DFT results

Compound  Space group  Case  Functional  Remark  Result
Zr2VCN2  P3m1, #156  -  DFT (r2SCAN)  -  density of states within about 0.4 eV of the Fermi energy 0.416 states/eV per atom
Li3CeSb2  P-3m1  -  DFT (r2SCAN)  -  total magnetic moment per atom 0.2 Bohr magnetons per atom
BiTeO4  Cc, #9  neutral tellurium monovacancy (3-fold site), supercell size: 24 atoms  GW (G₀W₀@PBEsol)  -  calculated HOMO-LUMO energy gap ΔEHL 1.248 eV
Ba3LaTi4O12  P4/mmm  -  HSE12  -  density of states within about 0.4 eV of the Fermi energy 0.167 states/eV per atom
DyAgTe2  P-421m, #113  -  hybrid DFT (HSE06)  -  total magnetic moment per atom 1.2 Bohr magnetons per atom
BaMoO4  P21/m  (001) surface, 14.9 Å film  DFT (r2SCAN)  -  γ_surf 0.3 J m-2
TiN  -  cerium on the titanium site, 1 of 16 replaced  hybrid DFT (HSE06)  doubtful: the cell isn't fully relaxed  density of states within about 0.4 eV of the Fermi energy 0.259 states/eV per atom
Ca2AgCu4As3  P-4m2, #115  neutral antisite copper on the arsenic sublattice (4-fold site), 30-atom cell, chemical potentials of the pure elements  AM05  doubtful: it includes the strain energy of another functional's geometry  defect formation enthalpy ΔHf 1.4 eV
Ba2AuN2  C2/c, #15  (010) face, film thickness 6.4 Å  r2SCAN+D4  -  work function 1.9 eV
Nb3MoN4  P-6m2  neutral N vacancy (next to 3 Mo and 3 Nb), 32-atom cell, from the pure elements  DFT (r2SCAN)  -  defect formation enthalpy ΔHf 1.3 eV
Ga8Te3Se5  Pm  neutral Se-on-Te antisite (site 2 of 3), 32-atom cell, from the pure elements  HSE06+D3(BJ)  doubtful: it includes the strain energy of another functional's geometry  defect formation enthalpy ΔHf -0.6 eV
BaCaZnP2  Cmc21, #36  (100) face, film thickness 6.3 Å  r2SCAN+rVV10  -  VBM depth below vacuum 3.5 eV
Mg2Y  I41/amd, #141  (001) face, film thickness 13.8 Å  hybrid DFT (HSE06)  -  density of states within about 0.2 eV of the Fermi energy 0.842 states/eV per atom
Cu2HgSnS2Te2  C2, #5  zinc on the copper site, 1 of 8 replaced  DFT (r2SCAN)  -  unit cell dimension a 13.11 Å; lattice constant b 5.927 Å; cell length c 5.954 Å; average distance from the dopant site to its 2 nearest neighbors 2.354 Å; volumetric strain based on volume per atom 1.596 %
CaLa4Se5  I4/m, #87  neutral antisite calcium on the lanthanum sublattice, supercell size: 30 atoms  DFT (r2SCAN)  -  density of states within about 0.4 eV of the Fermi energy 0.471 states/eV per atom
Sb4Te3  R-3m, #166  vanadium on the antimony site (6-fold site), 1 of 16 replaced  SCAN+rVV10  doubtful: it includes the strain energy of another functional's geometry  substitution energy E_sub -1.0 eV